Task: estimate the DFT (PBEsol) result for the band of the Si-O stretch of O bonded to Hf and Si (mixed with the antisymmetric Hf-O stretch of O bonded to Hf and Si; the 3rd highest in wavenumber of 3 such; one mode per cell) at the reacting site after the step O-H* + (O)2HfCl2* → (O)3HfCl* + HCl (earlier: HfCl4 binds at O-H and loses Cl as HCl, then the grafted group loses Cl as HCl to another O-H) on amorphous SiO2 with 4.1 OH/nm² (A_cell = 1.5 nm²) (remark: not checked against measurements; one small patch, and a learned potential made the glass; the product may have lower forms; rough, from few k-points).
Answer: total in-plane IR intensity per cell (both components added) 640 km/mol

Q: What does DFT (PBEsol) give for the band of the antisymmetric deformation of CH3 bonded to N (the lower in wavenumber of 2 such; one mode per cell) at the reacting site after the step Hf(NEtMe)4 → Hf(NEtMe)3* + NEtMe* on bare (0001) surface of β-Si3N4 (A_cell = 1.5 nm²) (remark: not checked against measurements; the product may have lower forms)?
A: The IR intensity per cell with the field normal to the surface is 2.3 km/mol.

Q: What does rev-vdW-DF2 give for the band of the scissor of BH2 bonded to Ge and Si (one mode per cell) at the reacting site after the step B2H6(g) → BH3* + BH3(g) (at the two atoms of one dimer (bare Si and bare Ge)) on Si(001)-(2×1) surface terminated with hydrogen except at the reaction site (A_cell = 2.4 nm²) (remark: not checked against measurements; the product may have lower forms)?
A: The IR intensity per cell with the field normal to the surface is 17 km/mol.

Q: What does rev-vdW-DF2 give for the band of the bend of OH bonded to Hf (mixed with the bend of OH bonded to two Hf; the lower in wavenumber of 2 such; one mode per cell) at the reacting site after the step O-H* + HfI4 → O-HfI3* + HI on (-111) facet of monoclinic HfO2 hydroxylated to 2.3 terminal and 2.3 bridging OH sites per nm² (A_cell = 1.3 nm²) (remark: not checked against measurements; the product may have lower forms)?
A: The IR intensity per cell with the field normal to the surface is 21 km/mol.